First-principles data

## Si, (Al$_\text{Si}$–Al$_\text{Si}$) defect complex, minimum-energy configuration at every charge state
HSE06 results
formation enthalpy change ΔH$_{f}$ of the defect (q = -1, E$_{F}$ = E$_{VBM}$) at -1.5% hydrostatic volumetric strain: 103 meV
formation enthalpy change ΔH$_{f}$ of the defect (q = -1, E$_{F}$ = E$_{VBM}$) at +1.5% hydrostatic volumetric strain: -103 meV
change in defect formation energy at -2% biaxial strain in the (001) plane, most favorable orientation, charge state -1, Fermi level at the VBM: 46 meV
change in defect formation energy at +2% biaxial strain in the (001) plane, most favorable orientation, charge state -1, Fermi level at the VBM: -364 meV
E$_{form}$(ε = -1%) − E$_{form}$(ε = 0), uniaxial σ ∥ [110], q = -1, E$_{F}$ = E$_{V}$, lowest-energy orientation: -66 meV
E$_{form}$(ε = +1%) − E$_{form}$(ε = 0), uniaxial σ ∥ [110], q = -1, E$_{F}$ = E$_{V}$, lowest-energy orientation: -106 meV

## 4H-SiC [P6$_{3}$mc], (As$_\text{Si}$–F$_\text{C}$) defect complex, minimum-energy configuration at every charge state
HSE06 results
remark: not checked against measurements
change in defect formation energy at -1.5% volumetric strain under hydrostatic deformation, charge state 0: 190 meV
change in defect formation energy at +1.5% volumetric strain under hydrostatic deformation, charge state 0: -192 meV
change in defect formation energy at -1% strain under uniaxial stress along [100] for charge state 0, most favorable orientation: -137 meV
change in defect formation energy at +1% strain under uniaxial stress along [100] for charge state 0, most favorable orientation: -105 meV